First-principles data

With HSE06, we obtain for a near-interface hydrogen interstitial in a-Al$_{2}$O$_{3}$/bixbyite-In$_{2}$O$_{3}$(001) (site 2.1 Å deep in the bixbyite In$_{2}$O$_{3}$ from interface 1, bound to 1 O (charge +1) or to 1 In (charge -1)) (remark: one site in one model; one charge is only metastable; its depth differs with its charge; this method missed its lab check) a thermodynamic charge transition level ε(+1/0) above the valence-band maximum of bixbyite In$_{2}$O$_{3}$ of 5.43 eV, a transition level below conduction band of bixbyite In2O3 (+1/0) of -2.83 eV, a trap energy E$_{T}$ − E$_{V}$ for the +1/0 transition, with respect to the a-Al$_{2}$O$_{3}$ valence band of 5.59 eV and an E$_{CBM}$(a-Al$_{2}$O$_{3}$) − ε(+1/0) of -0.15 eV.